First-principles data

Task: estimate the TASK result for an N dangling bond (backed by three Ga) with added OH near the interface of Si3N4 on the polar faces of GaN (d = 1.0 Å into GaN, interface 2: N-polar GaN(000-1)/Si3N4) (remark: one site in one model; shallow levels aren't counted; a lower structure may be missing; a nearby site is lower; a lower state of another sort isn't counted; its depth differs with its charge).
Answer: thermodynamically stable charge state for all Fermi levels in the GaN gap 0.00 e

Q: What does HISS give for Si replacing Ga near the interface between an Al2O3 overlayer and GaN(0001) (d = 6.1 Å into GaN, interface 1: Ga-polar GaN(0001)/Al2O3) (remark: one site in one model; shallow levels aren't counted)?
A: The thermodynamically stable charge state for all Fermi levels in the GaN gap is 1 e.

Task: estimate the HSE result for a dangling bond on a Ga atom bonded to three N, with F added, near the interface of HfO2 on GaN(0001) (d = 0.7 Å into GaN, interface 1: Ga-polar GaN(0001)/HfO2) (remark: one site in one model; shallow levels aren't counted; a lower structure may be missing; the passivant also bonds to other atoms).
Answer: thermodynamically stable charge state for all Fermi levels in the GaN gap 0.00 e